First-principles data

* monolayer MoTeS stacked on monolayer WTeSe: r2SCAN+rVV10 with HSE06 band edges (remark: this method failed a lab check: barrier for holes) hole barrier from the bottom layer into the top layer 0.769 eV
* monolayer PtSTe stacked on monolayer SnS: r2SCAN+rVV10 with HSE06 band edges (remark: this method failed a lab check: barrier for holes) hole barrier from the bottom layer into the top layer -0.163 eV
* monolayer ZrSeS stacked on monolayer MoₓW₁₋ₓS₂ (x = 0.75): r2SCAN+rVV10 with HSE06 band edges (remark: this method failed a lab check: barrier for holes) hole barrier from the bottom layer into the top layer 0.061 eV
* monolayer WSeS stacked on monolayer MoSe₂: r2SCAN+rVV10 with HSE06 band edges (remark: this method failed a lab check: barrier for holes) hole barrier from the bottom layer into the top layer 0.264 eV
* HfNI on HfNCl: r2SCAN+rVV10 with HSE06 band edges (remark: this method failed a lab check: barrier for holes) hole barrier from the bottom layer into the top layer -2.280 eV
* GaS on WSSe: r2SCAN+rVV10 with HSE06 band edges (remark: this method failed a lab check: barrier for holes) hole barrier from the bottom layer into the top layer 1.590 eV
* monolayer GeS stacked on monolayer WSi₂N₄: r2SCAN+rVV10 with HSE06 band edges (remark: this method failed a lab check: barrier for holes) hole barrier from the bottom layer into the top layer -0.236 eV
* InSe on HgI2: r2SCAN+rVV10 with HSE06 band edges (remark: this method failed a lab check: barrier for holes) hole barrier from the bottom layer into the top layer 0.021 eV